Calculated properties

| Crystal | Functional | Calculated E_g (G0W0, no excitonic correction) [eV] |
|---|---|---|
| beta-Si3N4 | G₀W₀@r2SCAN, before the exciton | 6.74 |